r2SCAN molecular dynamics gives one impact of a neutral 5 eV H atom on initially bare Si(100), with buckled dimers (p(2×2)), after adding 10.2 Cl per nm² (incident along the normal, aimed at a point 0.1 Å from the highest Si atom, on a line that passes 1.85 Å from Cl 1.0 Å above the top and 0.10 Å from Si at the top, slab at 0 K) (remark: one trajectory, not a mean) a greatest depth of the H (below the host's highest atom, negative above it) of -1.06 Å, a closest approach of the projectile to any Cl atom of 1.88 Å, a closest approach of the projectile to any Si atom of 1.07 Å, a greatest recoil energy of any of the slab's Si atoms of 0.38 eV and a greatest recoil energy of any of the slab's Cl atoms of 0.08 eV.

harmonic transition-state theory on optB88-vdW//rev-vdW-DF2 predicts that the reaction CH2NH* → CHNH* + H* on Al-terminated Ni2Al3(10-11) (remark: the same calculation in rev-vdW-DF2 missed its lab check on barriers) has a log10 of the forward rate constant in s⁻¹ (200 °C) of 6.4, a log10 of the forward rate constant in s⁻¹ (300 °C) of 7.7, a log10 of the forward rate constant in s⁻¹ (400 °C) of 8.5, a log10 of the backward rate constant in s⁻¹ (300 °C, per site at unit coverages) of 5.2 and a log10 of the reaction probability per collision from the gas (300 °C) of 0.0.

transition-state theory on rev-vdW-DF2 gives a single Zn adatom on bare tetragonal W2N(001), of the β-Mo2N type (remark: the same calculation in r2SCAN+rVV10 missed its lab check on barriers; a lower route may have been missed; the surface is metastable, as it has a lower form) a rate per path of hopping in the second easiest direction (25 °C) of 1.1 s⁻¹, a rate per path of hopping in the second easiest direction (100 °C) of 530 s⁻¹, a rate per path of hopping in the second easiest direction (250 °C) of 610000 s⁻¹ and a rate per path of hopping in the second easiest direction (400 °C) of 3e+07 s⁻¹.

DD-PBE0 on HSE06 geometries gives N on O's site next to Si on Al's site in α-Al2O3 (R-3c) (charge +1, spin 1/2, about C1 symmetry, nucleus: Al with 5 O at 1.82 to 1.99 Å and 1 N at 2.16 Å, 2.16 Å from the atom with the most spin) a quadrupole coupling eQVzz/h of ²⁷Al of 4.04 MHz and a net spin on the atom (in its Voronoi cell) of 0.015 electrons.

G0W0@ωB97X-D3(BJ)//ωB97X-D3(BJ) predicts that gaseous GaH(NMe2) (name: (dimethylamido)hydridogallium) (remark: not checked against measurements) has a binding energy of occupied level 7 (counted from the highest, with levels of like energy grouped) of 13.9 eV, a binding energy of occupied level 8 (counted from the highest, with levels of like energy grouped) of 13.9 eV, a binding energy of occupied level 9 (counted from the highest, with levels of like energy grouped) of 15.1 eV, a binding energy of occupied level 10 (counted from the highest, with levels of like energy grouped) of 15.5 eV, a binding energy of occupied level 11 (counted from the highest, with levels of like energy grouped) of 16.3 eV and a binding energy of occupied level 12 (counted from the highest, with levels of like energy grouped) of 20.1 eV.

r2SCAN meta-GGA predicts that an O atom (neighbours Ga at 1.85 Å (which has 2 O), Zn at 1.96 Å (4 O), Zn at 2.02 Å (4 O); 3.02 Å from the defect) at an O vacancy holding one H (charge 0; as H on metal; the missing O was bonded to 2 Ga and 1 Zn; nearest metals Zn at 1.7 Å, Ga at 2.1 Å, Ga at 2.5 Å, Ga at 3.0 Å and Ga at 3.2 Å) in non-crystalline Ga-Zn oxide of metal composition Ga:Zn = 2:1 (remark: not checked against measurements; a learned potential made the glass; it may ionize in a larger cell; this form is never the stable one in HSE06) has an isotropic ¹⁷O hyperfine coupling of -80.0 MHz, a principal ¹⁷O hyperfine value (smallest in size) of -65.0 MHz, a principal ¹⁷O hyperfine value (middle in size) of -65.0 MHz and a principal ¹⁷O hyperfine value (largest in size) of -111 MHz.

r2SCAN meta-GGA predicts that Cl hopping between interstitial positions in zinc-blende gallium antimonide (path: the lowest for long-range travel, charge -1) (remark: a rival form or path lies close; not checked against measurements) has a lowest principal value of the saddle's elastic dipole less the ground state's orientation average (positive if it expands the crystal) of -10.0 eV, a middle principal value of the saddle's elastic dipole less the ground state's orientation average (positive if it expands the crystal) of 5.0 eV and a highest principal value of the saddle's elastic dipole less the ground state's orientation average (positive if it expands the crystal) of 5.0 eV.

r2SCAN ΔSCF predicts that the (Sr_Zr–V_O) defect complex in monoclinic zirconia (charge 0, on the O site with 3 Zr at 2.05 to 2.16 Å, atom: O with 2 Zr at 1.96 to 2.07 Å and 1 Sr at 2.28 Å, 2.3 Å from the defect) (remark: such values missed their lab check) has a core-level O 1s binding-energy shift (relative to the same site in the perfect crystal) of -0.59 eV, a core-level O 1s binding-energy shift (relative to the mean over O's sites in the perfect crystal) of -0.82 eV, an initial-state part of the O 1s shift (relative to the same site in the perfect crystal) of -0.65 eV and a final-state (screening) part of the O 1s shift (relative to the same site in the perfect crystal) of 0.06 eV.